HoTeH in P$\bar{6}$m2, hexagonal by PET-OMat-S (machine-learned potential) (remark: not the ground state) → G$_{Hill}$ 50.25 GPa, E$_{VRH}$ 121.8 GPa, elastic tensor component C$_{11}$ 123.3 GPa, elastic tensor component C$_{12}$ 35.13 GPa, elastic tensor component C$_{13}$ 45.30 GPa, elastic tensor component C$_{33}$ 139.0 GPa
TaVN in P4/nmm by MACE-MPA-0 (machine-learned potential) → G$_{Hill}$ 116.2 GPa, E$_{VRH}$ 304.8 GPa, elastic tensor component C$_{11}$ 441.6 GPa, elastic tensor component C$_{12}$ 220.8 GPa, elastic tensor component C$_{13}$ 159.2 GPa, elastic tensor component C$_{33}$ 470.7 GPa